At the DFT (r2SCAN) level, MgZr3N4 (P6_3/mmc, hexagonal) shows a phonon-limited resistivity at 300 K along the most conductive direction (r2SCAN) of 69.31 micro-ohm cm, a maximum-to-minimum directional resistivity ratio from the r²SCAN functional of 1.10, a r2SCAN electron-phonon resistivity at 77 K in the Ziman approximation of 4.12 micro-ohm cm, a r2SCAN phonon-limited TCR at 300 K of 0.489 % per K, a r2SCAN Drude scattering time τ at 300 K of 25.6 fs and a plasma energy ħω_p (r2SCAN) of 1.63 eV.

According to DFT (r2SCAN), ScTi2B4C (R-3m, rhombohedral) has a phonon-limited resistivity at 300 K along the most conductive direction (r2SCAN) of 9.03 micro-ohm cm, a maximum-to-minimum directional resistivity ratio from the r²SCAN functional of 1.27, a r2SCAN electron-phonon resistivity at 77 K in the Ziman approximation of 0.23 micro-ohm cm, a r2SCAN phonon-limited TCR at 300 K of 0.563 % per K, a Drude relaxation time at 300 K of 27.3 fs and a plasma energy ħω_p (r2SCAN) of 4.29 eV.

At the DFT (r2SCAN) level, SmPd5Au4 (Cmmm, orthorhombic) shows a phonon-limited resistivity at 300 K along the most conductive direction (r2SCAN) of 7.23 micro-ohm cm, a maximum-to-minimum directional resistivity ratio from the r²SCAN functional of 1.58, a r2SCAN electron-phonon resistivity at 77 K in the Ziman approximation of 1.77 micro-ohm cm, a r2SCAN phonon-limited TCR at 300 K of 0.346 % per K, a r2SCAN Drude scattering time τ at 300 K of 31.9 fs and a plasma energy ħω_p (r2SCAN) of 4.16 eV.

At the DFT (r2SCAN) level, Os2Al3 (I4/mmm, tetragonal) shows a phonon-limited resistivity at 300 K along the most conductive direction (r2SCAN) of 10.03 micro-ohm cm, a maximum-to-minimum directional resistivity ratio from the r²SCAN functional of 4.14, a r2SCAN electron-phonon resistivity at 77 K in the Ziman approximation of 1.89 micro-ohm cm, a r2SCAN phonon-limited TCR at 300 K of 0.381 % per K, a r2SCAN Drude scattering time τ at 300 K of 18.8 fs and a plasma energy ħω_p (r2SCAN) of 4.40 eV.

According to DFT (r2SCAN), Ti4C3O (Pm-3m) has a phonon-limited resistivity at 300 K along the most conductive direction (r2SCAN) of 19.89 micro-ohm cm, a maximum-to-minimum directional resistivity ratio from the r²SCAN functional of 1.00, a resistivity due to phonon scattering at 77 K, calculated with Ziman's formula of 1.32 micro-ohm cm, a r2SCAN phonon-limited TCR at 300 K of 0.467 % per K, a r2SCAN Drude scattering time τ at 300 K of 9.1 fs and a plasma energy ħω_p (r2SCAN) of 5.21 eV.

At the DFT (r2SCAN) level, Sc2PbN (P63/mmc) shows a phonon-limited resistivity at 300 K along the most conductive direction (r2SCAN) of 13.77 micro-ohm cm, a maximum-to-minimum directional resistivity ratio from the r²SCAN functional of 4.96, a r2SCAN electron-phonon resistivity at 77 K in the Ziman approximation of 1.76 micro-ohm cm, a r2SCAN phonon-limited TCR at 300 K of 0.415 % per K, a r2SCAN Drude scattering time τ at 300 K of 17.0 fs and a plasma energy ħω_p (r2SCAN) of 3.91 eV.

At the DFT (r2SCAN) level, RuRh3Be16Al4 (P3m1, trigonal) shows a phonon-limited resistivity at 300 K along the most conductive direction (r2SCAN) of 15.80 micro-ohm cm, a maximum-to-minimum directional resistivity ratio from the r²SCAN functional of 2.18, a r2SCAN electron-phonon resistivity at 77 K in the Ziman approximation of 0.89 micro-ohm cm, a temperature coefficient of resistivity (TCR) due to electron-phonon scattering at 300 K of 0.543 % per K, a r2SCAN Drude scattering time τ at 300 K of 38.3 fs and a plasma energy ħω_p (r2SCAN) of 2.57 eV.

According to DFT (r2SCAN), ScNi4As2 (P4_2/mnm, tetragonal) has a phonon-limited resistivity at 300 K along the most conductive direction (r2SCAN) of 21.44 micro-ohm cm, a maximum-to-minimum directional resistivity ratio from the r²SCAN functional of 2.50, a resistivity due to phonon scattering at 77 K, calculated with Ziman's formula of 5.32 micro-ohm cm, a r2SCAN phonon-limited TCR at 300 K of 0.365 % per K, a r2SCAN Drude scattering time τ at 300 K of 15.8 fs and a plasma energy ħω_p (r2SCAN) of 2.94 eV.